Simulation summary

When a F-for-O substitution adjacent to a Lu-for-Hf substitution in monoclinic hafnium dioxide (in its lowest form at each charge) is calculated with DD-r2SCAN (remark: not checked against measurements), the E(+1/0) - E_VBM is 0.70 eV, the ∂(ε(+1/0) − E_VBM)/∂P is 4 meV/GPa and the d(EC − ET)/dp, +1/0 level is 4 meV/GPa.

When a B-for-C substitution adjacent to interstitial H in 4H-carborundum (space group P63mc, No. 186) (on the quasi-cubic site of C, net spin 1 μB at charge -1 and 0 μB at charge -2) is calculated with HSE06 (remark: one charge is never the lowest (negative U); the pair isn't bound at some charges), the E(-1/-2) - E_VBM is 2.30 eV and the E_CBM - E(-1/-2) is 0.84 eV.

We ran r2SCAN on a Ti-for-Mg substitution in rock-salt magnesia (net spin 1 μB at charge +1 and 2 μB at charge 0) (remark: this method missed its lab check) and found that its E(+1/0) - E_VBM is 4.22 eV and its E_CBM - E(+1/0) is 1.47 eV.

We ran DD-r2SCAN on a N-for-O substitution adjacent to a P-for-Si substitution in zircon-type hafnium orthosilicate (in its lowest form at each charge) (remark: not checked against measurements) and found that its E(+1/0) - E_VBM is 2.53 eV, its ∂(ε(+1/0) − E_VBM)/∂P is -6 meV/GPa and its d(EC − ET)/dp, +1/0 level is 31 meV/GPa.

We ran dielectric-dependent range-separated hybrid r2SCAN on Nb adatom on a freestanding 2H-WS2 monolayer (remark: such values missed their lab check) and found that its E(+2/+1) - E_VBM is 0.29 eV, its E_CBM - E(+2/+1) is 2.64 eV and its vacuum-referenced (+2/+1) charge transition level is -6.14 eV.

We ran DD-RSH-CAM on interstitial Ag in HfZrO4 (space group P-1) (an ordered alloy) (remark: a lower state may be missing; the carriers may be the host's own; less sure for a partly filled d or f shell; this method missed its lab check) and found that its E(+3/+2) - E_VBM is 1.66 eV, its E_CBM - E(+3/+2) is 4.87 eV, its E(+2/+1) - E_VBM is 2.17 eV, its E_CBM - E(+2/+1) is 4.36 eV, its E(+1/-1) - E_VBM is 5.49 eV and its E_CBM - E(+1/-1) is 1.04 eV.

When a Ga substitutional adjacent to interstitial Mn in diamond cubic elemental silicon (net spin 5 μB at charge +1 and 4 μB at charge 0) is calculated with DD-r2SCAN, the E(+1/0) - E_VBM is 0.78 eV and the E_CBM - E(+1/0) is 0.37 eV.

When a Se-for-As substitution adjacent to a vacant As site in zinc-blende gallium(III) arsenide (net spin 0 μB at charge +2 and 1 μB at charge +1) is calculated with DD-r2SCAN (remark: one charge is never the lowest (negative U); the pair isn't bound at some charges), the E(+2/+1) - E_VBM is 0.54 eV and the E_CBM - E(+2/+1) is 0.81 eV.

We ran G0W0@r2SCAN + r2SCAN relaxation energies on a Cu-for-Si substitution in zirconium orthosilicate (space group I41/amd, No. 141) (remark: less sure for a partly filled d or f shell; the host's gap may be too narrow; not converged with the cell's size; not checked against measurements) and found that its E(-2/-3) - E_VBM is 6.05 eV.

We ran DD-r2SCAN on a F-for-N substitution adjacent to a Mn-for-Ga substitution in wurtzite gallium(III) nitride (in its lowest form at each charge) (remark: not checked against measurements) and found that its E(+2/+1) - E_VBM is 0.88 eV, its ∂(ε(+2/+1) − E_VBM)/∂P is 7 meV/GPa and its d(EC − ET)/dp, +2/+1 level is 30 meV/GPa.